DFT results

Within time-dependent r2SCAN, MgV4S8 (F-43m, #216) is found to have a main EELS peak energy (TDDFT) of 21.8 eV. Within time-dependent r2SCAN, Y5BS4 (C2/m, #12) is found to have a main EELS peak energy (TDDFT) of 18.2 eV. Mn2PdS4 (Fd-3m, #227) was studied in time-dependent r2SCAN, where its main EELS peak energy (TDDFT) equals 22.0 eV. Mo5GaC2 (Immm, #71) was studied in time-dependent LDA, where its main EELS peak energy (TDDFT) equals 24.6 eV. YAl2Si2 (P-3m1, #164) was studied in time-dependent r2SCAN, where its main EELS peak energy (TDDFT) equals 15.8 eV. Within time-dependent r2SCAN, Y4MnS7 (Cm, #8) is found to have a main EELS peak energy (TDDFT) of 19.3 eV. Within time-dependent r2SCAN, L21 Fe2TiSi is found to have a main EELS peak energy (TDDFT) of 22.7 eV. Li12Mg6Al (R-3, #148) was studied in time-dependent r2SCAN, where its main EELS peak energy (TDDFT) equals 9.4 eV.